First-principles data

## a-(ZrO2)0.751(Al2O3)0.156(GeO2)0.092
r²SCAN results
remark: a learned potential made the glass
static relative permittivity: 18.6

## a-(Al2O3)0.486(La2O3)0.349(ZrO2)0.165
r²SCAN results
remark: a learned potential made the glass
static relative permittivity: 15.7

## amorphous Si92Al8 oxynitride with 45% N
r²SCAN results
remark: a learned potential made the glass
static relative permittivity: 6.20

## a-(In2O3)0.399(GeO2)0.35(SnO2)0.252
r²SCAN results
remark: a learned potential made the glass
static relative permittivity: 13.1

## a-Ge12As18Sb25Se45 (at.%)
r²SCAN results
remark: a learned potential made the glass
static relative permittivity: 17.2

## a-(GeO2)0.62(TiO2)0.22(HfO2)0.1(TeO2)0.06
r²SCAN results
remark: a learned potential made the glass
static relative permittivity: 9.30

## a-Al0.65Sr0.35O0.792N0.356
r²SCAN results
remark: a learned potential made the glass
static relative permittivity: 12.1

## a-Hf0.54La0.26Zr0.2O0.916N0.636
r²SCAN results
remark: a learned potential made the glass
static relative permittivity: 25.5

## a-(B2O3)0.527(MgO)0.321(SiO2)0.153
r²SCAN results
remark: a learned potential made the glass
static relative permittivity: 5.05

## amorphous Zr41Hf39Nb20 oxide
r²SCAN results
remark: a learned potential made the glass
static relative permittivity: 22.9

## a-Si0.86B0.14O1.219N0.474
r²SCAN results
remark: a learned potential made the glass
static relative permittivity: 4.73

## a-(ZrO2)0.639(La2O3)0.205(SiO2)0.157
r²SCAN results
remark: a learned potential made the glass
static relative permittivity: 21.2

## a-Ge16As50Te34 (at.%)
r²SCAN results
remark: a learned potential made the glass
static relative permittivity: 21.4

## a-(Al2O3)0.283(Nb2O5)0.167(HfO2)0.304(TiO2)0.246
r²SCAN results
remark: a learned potential made the glass
static relative permittivity: 18.0

## a-(Ta2O5)0.37(SiO2)0.63
r²SCAN results
remark: a learned potential made the glass
static relative permittivity: 8.83

## a-(TiO2)0.936(Ta2O5)0.064
r²SCAN results
remark: a learned potential made the glass
static relative permittivity: 29.9

## a-(HfO2)0.54(ZrO2)0.32(SiO2)0.14
r²SCAN results
remark: a learned potential made the glass
static relative permittivity: 18.1

## a-Si0.64Al0.16B0.1Ca0.1O1.118N0.435
r²SCAN results
remark: a learned potential made the glass
static relative permittivity: 7.40

## a-(HfO2)0.738(MgO)0.236(Y2O3)0.026
r²SCAN results
remark: a learned potential made the glass
static relative permittivity: 17.1

## a-Hf0.74Al0.18La0.08O1.247N0.416
r²SCAN results
remark: a learned potential made the glass
static relative permittivity: 19.2

## amorphous Al34Hf31Zr22La13 oxynitride with 13% N
r²SCAN results
remark: a learned potential made the glass
static relative permittivity: 18.6

## a-Ge27Sb17Te56 (at.%)
r²SCAN results
remark: a learned potential made the glass
static relative permittivity: 36.4

## amorphous Ta58Ti42 oxide
r²SCAN results
remark: a learned potential made the glass
static relative permittivity: 23.8

## a-(SiO2)0.461(Al2O3)0.184(B2O3)0.132(MgO)0.224
r²SCAN results
remark: a learned potential made the glass
static relative permittivity: 5.75

## a-Ge31As36Se33 (at.%)
r²SCAN results
remark: a learned potential made the glass
static relative permittivity: 15.2

## amorphous Y74Hf14Al12 oxide
r²SCAN results
remark: a learned potential made the glass
static relative permittivity: 17.9

## a-(Al2O3)0.53(Nb2O5)0.47
r²SCAN results
remark: a learned potential made the glass
static relative permittivity: 15.3

## a-(SiO2)0.82(Al2O3)0.124(CaO)0.056
r²SCAN results
remark: a learned potential made the glass
static relative permittivity: 4.89

## a-(Al2O3)0.391(SiO2)0.551(B2O3)0.058
r²SCAN results
remark: a learned potential made the glass
static relative permittivity: 6.30

## a-(HfO2)0.591(Al2O3)0.136(ZrO2)0.273
r²SCAN results
remark: a learned potential made the glass
static relative permittivity: 18.1

## a-(SiO2)0.693(Al2O3)0.163(P2O5)0.144
r²SCAN results
remark: a learned potential made the glass
static relative permittivity: 4.30

## a-Ga11Ge31Se58 (at.%)
r²SCAN results
remark: a learned potential made the glass
static relative permittivity: 14.0